Simulation summary

- SnGe₄O₉ (#5): r²SCAN (remark: without LO-TO splitting) highest zone-center phonon 956 cm⁻¹